1. BPSG with an atomic ratio B:P:Si = 3:2:14 (modeled as Si$_{28}$B$_6$P$_4$O$_{75}$), reaction B-O + CH3OH → B-OCH3 + H-O of one molecule with one B-O bond, at the saddle point for cleavage of one representative 1.36 Å bond between the attacked B, bound to 3 O, and the leaving O, bridging 1 B and 1 Si at 139°: r²SCAN+rVV10 (remark: the glass is a bond-switching model) partial charge of the attacked boron from Bader analysis 2.44 e, QTAIM charge of the leaving O atom -1.53 e, q$_{Bader}$(O of the molecule) -1.33 e, Bader charge q(H) of the transferred atom 0.65 e